formula  space group  system  theory  remark  result
monoclinic Mo2Ru3Si3Ge2  P2/m  neutral germanium monovacancy, calculated in a cell of 30 atoms  HSE06  -  mean density of states in a window of roughly ±0.4 eV centred on E_F 0.367 states/eV per atom
rhombohedral gallium(II) sulfide (GaS)  R-3m  tungsten-for-gallium substitution, 1 in every 14 substituted  r²SCAN+D3(BJ)  -  unit cell dimension a 3.598 angstrom; c lattice constant 23.12 angstrom; ⟨d⟩ from the doped site to its 4 NNs 2.353 angstrom; atomic volume change ΔΩ/Ω_0 0.090 %
rhombohedral Ba3SrPt3  R-3  -  r²SCAN+SOC  -  mean density of states in a window of roughly ±0.4 eV centred on E_F 0.496 states/eV per atom
Au2SeCl2  P-1  -  HISS  -  electron effective mass 0.57 mₑ
orthorhombic Co2PtCu2  Immm  -  MACE-MPA-0 (machine-learned potential)  -  volume per atom 12 Å³/atom
Mg2Ga2S5  C2/m  -  r²SCAN+D3(BJ)  -  unit cell dimension a 6.370 angstrom; unit-cell edge length b 3.684 angstrom; c lattice constant 15.16 angstrom; mass density 3.253 g/cm^3; average nearest-neighbour interatomic distance 2.335 angstrom; average nearest-neighbor distance around Ga (CN = 4) 2.303 angstrom
europium vanadate (EuVO4)  -  film with its surfaces parallel to the (001) planes, about 11 Å thick, with selenium in place of the outermost oxygen  HSEsol  doubtful: the k-mesh, or the interpolation on it, may be too coarse  net spin moment 1.1 μ_B/atom
In2PSb  C2  (100) surface, 10.9 Å film  PBEsol  -  electron affinity χ 4.1 eV
tetragonal Rh3Si  I4/mcm  -  rev-vdW-DF2  -  mean density of states in a window of roughly ±0.2 eV centred on E_F 0.843 states/eV per atom
Cu4BiP10  R3m  Sn substituting for Bi, 1 in 4  PBEsol+D3(BJ)  doubtful: it includes the strain energy of another functional's geometry  substitution energy -0.7 eV
Sr8AuAs5  I-4  -  RS-DDH  -  theoretical maximum gap around the Fermi energy 1.488 eV; theoretical HOMO-LUMO gap 1.488 eV
monoclinic Mo2ReS5Te  Cm  antimony-for-tellurium substitution, 1 in every 4 substituted  r²SCAN+D3(BJ)  -  substitution energy -0.2 eV
Hf3Mn2Ir  P4/mmm  Mo substituting for Hf (next to 6 Hf and 8 Mn), 8.33% Mo  r2SCAN  -  unit cell dimension a 3.160 angstrom; c lattice constant 9.524 angstrom; ⟨d⟩ from the doped site to its 14 NNs 2.865 angstrom; atomic volume change ΔΩ/Ω_0 -1.891 %
CoGe2  C2/m  (100) surface, 3.6 Å film  HSE06  doubtful: it includes the strain energy of another functional's geometry  surface energy γ 1.2 J/m2
monoclinic RbZnI3  C2/m  neutral native iodine interstitial, calculated in a cell of 30 atoms  r2SCAN  -  maximum displacement of a host atom from its unrelaxed position 2.165 angstrom
Pt2Se3S  P2/m  -  HSE06+D3  -  theoretical band-gap energy 0.7 eV
tetragonal ordered YAs0.2Sb0.8  I4/mmm  -  r2SCAN  -  mean density of states in a window of roughly ±0.2 eV centred on E_F 0.090 states/eV per atom
monoclinic ordered GaSe0.5S0.5  Cm  -  HSE06+D3(BJ)  -  Voigt–Reuss–Hill shear modulus 24.71 GPa; Young's modulus E in the Hill approximation 61.22 GPa; E_mix (ref. GaSe and GaS, both R3m) 4.933 meV per atom; Voigt-Reuss-Hill Poisson ratio ν_VRH 0.239
trigonal HfNiAuAl  P-3m1  tantalum-for-hafnium substitution, 1 in every 8 substituted  rVV10  -  mean density of states in a window of roughly ±0.4 eV centred on E_F 0.473 states/eV per atom
(11-20) trigonal TaTi2O6 surface  P-31m  film thickness 7.4 Å  PBEsol  -  vacuum work function 4.5 eV
BaSrMgH6  P3m1  -  PBEsol  -  volume per atom 13 Å³/atom
Hf6NiSe2  P31m  neutral Hf vacancy (11-fold site), 27-atom cell  TM  -  mean density of states in a window of roughly ±0.4 eV centred on E_F 0.670 states/eV per atom
MnPt4Co4  I4/mmm  -  SevenNet-0 (machine-learned potential)  -  Voigt–Reuss–Hill shear modulus 53.48 GPa; Young's modulus E in the Hill approximation 146.6 GPa; c11 301.5 GPa; c12 114.6 GPa; c13 159.7 GPa; c33 227.0 GPa
rhombohedral Mn2Cr3FeO8  R-3m  neutral iron antisite on the manganese site, calculated in a cell of 28 atoms  vdW-DF-cx  doubtful: the moment doesn't fit the electron count, so bands are partly filled on this k-mesh  net spin magnetization integrated over the cell 7.352 Bohr magnetons; largest single-site spin moment (m_max) 4.272 Bohr magnetons
MgTaGe  P4/nmm  (001) surface, 14.0 Å film  LDA  doubtful: it includes the strain energy of another functional's geometry  surface energy γ 1.0 J/m2
Sc5RhAg4  P4/mmm  (101) surface, 9.7 Å film  r2SCAN  -  vacuum work function 3.5 eV
tetragonal SrMgTiPt2  I-4m2  calcium-for-magnesium substitution, 1 in every 5 substituted  r2SCAN  -  substitution energy 0.7 eV
tetragonal In2Ga4P3As3  P-4m2  neutral interstitial hydrogen atom, pure-element reservoirs, 24-atom supercell  PET-OMat-S (machine-learned potential)  -  formation energy E_f 1.3 eV
trigonal Nb3MoCo8  P3m1  -  PBEsol+SOC  -  mean density of states in a window of roughly ±0.4 eV centred on E_F 1.580 states/eV per atom; largest single-site spin moment (m_max) 1.150 Bohr magnetons; maximum absolute local orbital moment 0.051 Bohr magnetons
monoclinic CdHg2S3  C2  zinc-for-mercury substitution, 1 in every 8 substituted  vdW-DF-C09  -  theoretical maximum gap around the Fermi energy 1.202 eV; theoretical HOMO-LUMO gap 1.202 eV
RbK3Cu2As2  Pm  neutral Rb vacancy, 32-atom cell  r2SCAN  -  average outward relaxation of the first-neighbor shell around the defect -0.088 angstrom; maximum displacement of a host atom from its unrelaxed position 0.644 angstrom
monoclinic HfZrTa2Se8  C2/m  2D form, 2L  rVV10  -  mean density of states in a window of roughly ±0.2 eV centred on E_F 0.403 states/eV per atom